Simulation summary

HSE06 run on Ru4Ca2Sr2SiGe3 [I4mm, No. 107], +2.4% biaxial strain in the (001) plane finished: average DOS within approximately ±0.4 eV of the Fermi level = 0.256 states/eV per atom, E(ε) − E(0) = 14.69 meV atom⁻¹, average in-plane stress (σ_xx + σ_yy)/2 (tensile > 0) = 4.390 GPa
LDA run on GaCu3Ti2 [P4/mmm, No. 123], on the lattice of Ti2Ru3Ga finished: largest atomic spin magnetic moment = 0.001 μ_B
HSE06 run on Zn2Mg2S3Te [Amm2, No. 38], at 4 GPa (remark: without LO-TO splitting) finished: highest-frequency Γ mode without LO–TO splitting = 418 cm^-1
MACE-MPA-0 (machine-learned potential) run on GaAlBaSe4 [Ama2, No. 40] finished: E_form = -1.22 eV per atom
GFN1-xTB (tight binding) run on CV2 [P-3m1, No. 164], -2.4% uniaxial strain along [11-20] finished: frequency of the lowest Γ-point optical mode (negative values denote imaginary frequencies) = 147.2 cm^-1
HSE06 run on β-ZrBaF6, +3% biaxial strain in the (001) plane finished: calculated band gap = 8.61 eV
HSE06 run on TiCa4SiO8 [Cmmm, No. 65] finished: E_form = -3.14 eV per atom
HSE06 run on KRbCs2H4 [P4/mmm, No. 123] (remark: doubtful: the cell and its end members may not have kept one structure) finished: formation energy referenced to the Pm-3m phases of Rb3KH4 and Cs3KH4 = 7.219 meV atom⁻¹
r²SCAN run on Al6PAs2Sb3 [P3m1, No. 156], +1.5% biaxial strain in the (0001) plane finished: lattice parameter a = 4.218 Å, lattice constant c = 20.47 Å, density = 3.729 g/cm3, avg. NN distance r_NN = 2.520 Å, shortest bond length from As to its first coordination sphere = 2.473 Å, longest As–neighbour distance in the first coordination sphere = 2.550 Å
PET-OMat-S (machine-learned potential) run on GaAlAg2S4 [I-4, No. 82] finished: volume per atom = 21.9 Å^3/atom
r²SCAN run on Ga6InP7 [R3m, No. 160], at 4 GPa finished: lattice parameter a = 3.841 Å, lattice constant c = 66.11 Å, density = 4.422 g/cm3, avg. NN distance r_NN = 2.336 Å, shortest bond length from Ga to its first coordination sphere = 2.314 Å, longest Ga–neighbour distance in the first coordination sphere = 2.344 Å
optB88-vdW run on CoIr2Zr [C2/m, No. 12] finished: average DOS within approximately ±0.4 eV of the Fermi level = 0.958 states/eV per atom